* clean Mo(110), surface Mo atom (bonded to 10 Mo, and to O of the adsorbate; 0.1 Å above the adsorbate-free surface's top heavy atom; one of 2 alike) beside intact adsorbed tBuOH, adsorption density 0.89 nm⁻²: r²SCAN ΔSCF on r²SCAN+rVV10 geometries (remark: its lab check passed, but had no case like this) Mo 3d5/2 BE (vs. EF, one-point calibration to experiment) 227.79 eV, Mo 3d5/2 binding energy shift relative to the substrate peak -0.10 eV, Mo 3d5/2 initial-state shift vs. the substrate line 0.04 eV, final-state (screening) contribution to the Mo 3d5/2 binding energy shift from the substrate line -0.14 eV